| Crystal | Symmetry | Case | Functional | Remark | Result |
|---|---|---|---|---|---|
| BiSnSbTe$_{4}$ | R3m | - | LDA | doubtful: it includes the strain energy of another functional's geometry | ΔE$_{f}$ -0.2 eV per atom |
| Cd3ZnTeSe3 | Amm2 | - | PET-OMAD-S+D3(BJ) (machine-learned potential) | - | v$_{t}$ (polycrystal) 1.655 km/s; Debye temperature derived from elastic moduli 184.8 K |
| GeAsSe | Pnna | nanosheet, 1-layer | r2SCAN+D3(BJ) | - | hole effective mass m$_{h}$* harmonically averaged over directions 1.931 mₑ |
| ordered Hf$_{0.5}$Zr$_{0.5}$O$_{2}$ | Cmmm | Bi-on-Zr substitution, 1 out of 4 | GGA-PBE | doubtful | net spin magnetization integrated over the cell 0.500 μ_B; maximum local spin moment 0.166 μ_B |
| ordered Ba$_{0.5}$Sr$_{0.5}$Si$_{2}$ | I-4m2 | - | GGA-PBEsol | - | D(E) averaged from about 0.4 eV below to about 0.4 eV above E$_{F}$ 0.307 states/eV per atom |
| NaLiSbNbO$_{6}$ | R3 | Mo-on-Sb substitution, 1 out of 4 | GGA-PBEsol | doubtful: it includes the strain energy of another functional's geometry | energy of substitution -1.5 eV |
| TiNbO4 | Imm2 | (100) surface, 5.9 Å film | GGA-PBEsol | - | mean nearest-neighbour distance 1.847 Å; distance between the top and bottom atomic planes of the slab 5.341 Å; shortest interatomic contact 1.830 Å |
| Bi$_{3}$SbS$_{6}$ | - | Sn-on-Bi substitution (site 2 of 3) in a sheet, 1 out of 6 | LDA | doubtful | work function φ 5.6 eV |
| Ga$_{3}$As$_{2}$Sb | Cm | neutral Sb on the Ga site (next to 2 As and 2 Sb), 30-atom cell, chemical potentials of the pure elements | SevenNet-l3i5+D3(BJ) (machine-learned potential) | - | formation enthalpy 1.4 eV |
| (11-20)-oriented MoTiN surface | P3m1 | 4.5 Å thick film | GGA-PBEsol | - | surface energy γ 2.8 J m⁻² |
| Mg$_{4}$GeSiO$_{8}$ | Ima2 | neutral Mg vacancy (site 3 of 4), 28-atom cell, chemical potentials of the pure elements | GGA-PBE | - | formation enthalpy 8.5 eV |
| SiO$_{2}$ | - | thin (001)-oriented layer, approximately 9 Å thick | GGA-PBE | - | electron affinity 4.6 eV |
| Be4Te3Se | P-43m | - | PBEsol+D3 | - | hole effective mass m$_{h}$* harmonically averaged over directions 0.280 mₑ |
| BeGeAs$_{2}$ | P3m1 | neutral interstitial H atom, 36-atom host supercell | GGA-PBEsol | - | largest displacement of a host atom 0.331 Å |
| Pt2SSeTe2 | P3m1 | atomically thin sheet, 1-layer-thick film | PET-MAD-S 1.6 (machine-learned potential) | doubtful: it includes the strain energy of another functional's geometry | ΔE$_{f}$ -0.4 eV per atom |
| MnZn | Pm-3m | neutral Mn vacancy, 32-atom cell | r²SCAN | - | D(E) averaged from about 0.4 eV below to about 0.4 eV above E$_{F}$ 0.560 states/eV per atom; electron spin polarization in an energy window around E$_{F}$ -39.12 %; net spin magnetization integrated over the cell 51.22 μ_B; maximum local spin moment 3.561 μ_B |